r2SCAN gives the strontium cadmium antimonide Sr2CdSb2 (Cmc21, orthorhombic) an average volume per atom of 34.1 A^3/atom.

BEEF-vdW gives GeH2 (P43212) an average volume per atom of 14.8 A^3/atom.

MS1 gives the Co-Cu-Sn compound CoCu4Sn (F-43m, cubic) (remark: not the ground state; doubtful: the cell isn't fully relaxed) an average volume per atom of 13.1 A^3/atom.

PBEsol predicts that the platinum gallium silicide Pt2GaSi (P4/mmm, tetragonal) has an average volume per atom of 14.5 A^3/atom.